high-temperature hexagonal barium aluminate, temperature: 1200 | PET-MAD corrected by r²SCAN | average linear CTE (300–1200 K, MD with a DFT-corrected MLIP) 9.5 ppm/°C | thermal expansion anisotropy (max − min over the cell axes) from 300 K to 1200 K in MD with a DFT-corrected potential 5.8 ppm/°C | abs(mean αL) over 300–1200 K 9.5 ppm/°C
tetragonal TiSi5O12 (I-4), temperature: 1200 | PET-MAD corrected by r²SCAN | average linear CTE (300–1200 K, MD with a DFT-corrected MLIP) -3.3 ppm/°C | thermal expansion anisotropy (max − min over the cell axes) from 300 K to 1200 K in MD with a DFT-corrected potential 0.5 ppm/°C | abs(mean αL) over 300–1200 K 3.3 ppm/°C
wakefieldite-(Nd) (neodymium vanadate), temperature: 1200 | PET-OMat corrected by r²SCAN, by classical dynamics | average linear CTE (300–1200 K, MD with a DFT-corrected MLIP) 5.6 ppm/°C
λ-tantala, temperature: 1200 | PET-MAD corrected by r²SCAN | average linear CTE (300–1200 K, MD with a DFT-corrected MLIP) 5.9 ppm/°C | thermal expansion anisotropy (max − min over the cell axes) from 300 K to 1200 K in MD with a DFT-corrected potential 4.8 ppm/°C | abs(mean αL) over 300–1200 K 5.9 ppm/°C
tetragonal VBO4 (I-4), temperature: 1200 | PET-MAD corrected by r²SCAN | average linear CTE (300–1200 K, MD with a DFT-corrected MLIP) 6.4 ppm/°C | abs(mean αL) over 300–1200 K 6.4 ppm/°C
Sm2WSiO8 (I-4m2), temperature: 1200 | PET-OMat corrected by r²SCAN, by classical dynamics | average linear CTE (300–1200 K, MD with a DFT-corrected MLIP) 5.3 ppm/°C
rhombohedral Ba3Y4O9 (R32), temperature: 1200 | PET-MAD corrected by r²SCAN | average linear CTE (300–1200 K, MD with a DFT-corrected MLIP) 11.5 ppm/°C | abs(mean αL) over 300–1200 K 11.5 ppm/°C
monoclinic BaHfSiO5 (C2/c), temperature: 1200 | PET-MAD corrected by r²SCAN | average linear CTE (300–1200 K, MD with a DFT-corrected MLIP) 11.6 ppm/°C | abs(mean αL) over 300–1200 K 11.6 ppm/°C
orthorhombic CoVO4 (Cmcm), temperature: 1200 | PET-MAD corrected by r²SCAN+U | average linear CTE (300–1200 K, MD with a DFT-corrected MLIP) 7.8 ppm/°C | thermal expansion anisotropy (max − min over the cell axes) from 300 K to 1200 K in MD with a DFT-corrected potential 4.8 ppm/°C | abs(mean αL) over 300–1200 K 7.8 ppm/°C